DFT results

Calculations on trigonal Mg4Zn2Se5Te (space group P3m1) with PET-MAD-S 1.6 (machine-learned potential) yield an energy of formation of -1.18 eV per atom.